{"formula": "OsAl", "sg": "Pm-3m, no. 221", "case": "Y dissolved, Δμi ≤ 0 and vacancy E_f ≥ 0 as the only bounds on the rich limits, no limits from other compounds", "xc": "DFT (r2SCAN)", "remark": "this method missed its lab check; this route is in doubt", "equilibrium activation energy Q for diffusion via Os vacancies in the Os-rich limit, measured from its lowest-energy site [eV]": 4.12, "equilibrium activation energy for diffusion by the Al vacancy mechanism, relative to its most stable site (Os-rich limit) [eV]": 5.97, "equilibrium activation energy for diffusion by the Os vacancy mechanism, relative to its most stable site (Al-rich limit) [eV]": 3.09, "equilibrium activation energy Q for diffusion via Al vacancies in the Al-rich limit, measured from its lowest-energy site [eV]": 8.48}